DFT results

HfSnS4 (No. 65) (ε_biax = +2% in the (001) plane, all other strains zero) was studied in GGA-PBE (remark: doubtful), where its mean density of states in a window of roughly ±0.2 eV centred on E_F equals 0.075 states/eV per atom. Within MS2, WTaS2Se2 (No. 187) (+3.38% shear deformation between [11-20] and [0001]) is found to have a mean density of states in a window of roughly ±0.2 eV centred on E_F of 0.437 states/eV per atom.